First-principles data

| Formula | Space group | Case | Theory | Remark | Result |
|---|---|---|---|---|---|
| LaPt | Cmcm | - | DFT (r2SCAN) | - | density of electronic states g(E) within roughly 0.2 eV on either side of the Fermi level 0.742 states/eV per atom; mean magnitude of the group velocity on the Fermi surface 5.448 10⁵ m/s |
| Zn$_{4}$Au$_{5}$Ti | P4/mmm, tetragonal | - | DFT (r2SCAN) | - | volume 16 Å3/atom |
| beta-Nb2C | P-31m | Ce substituting for Nb, 1 in 18 | DFT (PBEsol) | - | energy of substitution 2.5 eV |
| Al$_{6}$MoNb | C2/m, monoclinic | - | DFT (PBEsol) | - | magnetization M 0.1 Bohr magnetons per atom |
| B20 AlPt | - | point defect Mg$_{\mathrm{Al}}$, 1 in every 16 substituted | DFT (PBEsol) | - | density of electronic states g(E) within roughly 0.4 eV on either side of the Fermi level 0.282 states/eV per atom |
| TlGdSe$_{2}$ | R$\bar{3}$m, rhombohedral | point defect Hg$_{\mathrm{Tl}}$, 1 in every 7 substituted | DFT (PBEsol) | - | lattice parameter along the a axis 4.142 Å; unit cell dimension c 22.65 Å; mean dopant–neighbour distance over the 6 closest atoms 3.217 Å; change in average atomic volume -0.893 % |
| BiCoLa$_{3}$ | R$\bar{3}$m, rhombohedral | point defect Al$_{\mathrm{Co}}$, 1 in every 7 substituted | DFT (r2SCAN) | - | energy of substitution 1.8 eV |
| Nb$_{4}$TiC$_{4}$ | I4/m, tetragonal | point defect V$_{\mathrm{Ti}}$[0], 36-atom simulation cell, with respect to the elemental phases | hybrid DFT (HSE06) | doubtful: it includes the strain energy of another functional's geometry | formation enthalpy 4.0 eV |
| Ni$_{6}$Au$_{5}$Mn | Pmm2, orthorhombic | - | BEEF-vdW | doubtful: it includes the strain energy of another functional's geometry | ΔH$_{f}$ 0.2 eV/atom |
| WMo3 | Fm-3m | (110) surface, 4.4 Å film | MACE-MPA-0 (machine-learned potential) | - | specific surface energy 2.7 J m⁻² |
| Ag$_{3}$AsSe$_{4}$ | Pmn2$_{1}$, orthorhombic | - | DFT (PBEsol) | - | Voigt–Reuss–Hill shear modulus 9.99 GPa; aggregate Young's modulus Y (VRH) 27.74 GPa; ν$_{H}$ 0.389; longitudinal wave speed c$_{L}$ in a polycrystal 2.994 km s⁻¹; aggregate shear-wave velocity V$_{S}$ 1.275 km s⁻¹; Debye temperature from elastic constants 148.5 K |
| V$_{2}$Ta$_{2}$SrO$_{11}$ | Cm, monoclinic | point defect Nb$_{\mathrm{V}}$ (site 2 of 2), 1 in every 4 substituted | DFT (r2SCAN) | doubtful: two programs disagree under PBEsol | energy of substitution -0.5 eV |